Calculated properties

We ran r2SCAN+rVV10 on CsTlPb2Br6 (R3) and found that its number of 5p electrons per cesium atom in filled states is 6.0, its Cs 5p-band center vs. VBM (occupied states) is -7.63 eV, its number of 6s electrons per thallium atom in filled states is 2.0, its Tl 6s-band center vs. VBM (occupied states) is -4.10 eV, its number of 6p electrons per thallium atom in filled states is 0.7 and its number of 6s electrons per lead atom in filled states is 2.0.
When KTlAl2Cl8 (R-3) is calculated with r2SCAN+rVV10, the mean Bader charge on potassium atoms is 0.89 e, the mean Bader charge on thallium atoms is 0.82 e, the mean Bader charge on aluminum atoms is 2.46 e and the mean Bader charge on chlorine atoms is -0.83 e.